DFT results

formula & space group & measured & theory & result \\
\hline
CsNa$_{2}$Sb & Fm$\bar{3}$m & - & r²SCAN+rVV10 & density 3.90 g/cm³; decomposition energy (negative if stable) 35 meV/atom; E$_{coh}$ 1.99 eV per atom \\
BaLaCrO$_{4}$ & I4mm & - & r²SCAN+U & density 6.59 g/cm³; decomposition energy (negative if stable) 6 meV/atom \\
CaFe$_{2}$PdO$_{6}$ & C2/c & - & DFT-r2SCAN & density 4.83 g/cm³; decomposition energy (negative if stable) 45 meV/atom; E$_{coh}$ 4.92 eV per atom \\
thallium(III) phosphate & I$\bar{4}$ & - & r²SCAN+rVV10 & density 5.79 g/cm³; decomposition energy (negative if stable) 105 meV/atom; E$_{coh}$ 4.59 eV per atom \\
Cs3ZnCl5 & P2221 & - & r²SCAN+rVV10 & density 3.76 g/cm³; decomposition energy (negative if stable) 71 meV/atom; E$_{coh}$ 3.22 eV per atom \\
calcite-type vanadium borate & R$\bar{3}$c & - & r²SCAN+U & density 4.05 g/cm³; decomposition energy (negative if stable) -42 meV/atom \\
SrNiSn & P2$_{1}$/c & - & DFT-r2SCAN & density 5.89 g/cm³; decomposition energy (negative if stable) 40 meV/atom; E$_{coh}$ 3.73 eV per atom; electronic DOS g(E$_{F}$) 0.32 per eV per atom \\
CrO & Cccm & - & r²SCAN+U+rVV10 & density 4.85 g/cm³ \\
Mn$_{2}$Sc$_{7}$S$_{10}$ & C2/m & - & DFT-r2SCAN & density 3.54 g/cm³; decomposition energy (negative if stable) 44 meV/atom; E$_{coh}$ 5.32 eV per atom; electronic DOS g(E$_{F}$) 0.38 per eV per atom \\
thortveitite-type indium disilicate & - & density 5112 kg/m³ & DFT-r2SCAN & density 5.01 g/cm³; decomposition energy (negative if stable) -21 meV/atom; E$_{coh}$ 5.60 eV per atom \\
Tl$_{3}$W$_{2}$Cl$_{9}$ & R3m & - & r²SCAN+U & density 5.62 g/cm³; decomposition energy (negative if stable) -12 meV/atom \\
manganese oxyhydroxide & Cm & MnO(OH) (manganite, P21/c): density 4.33 g/cm³ (from specific gravity) & r²SCAN+U+rVV10 & density 3.98 g/cm³ \\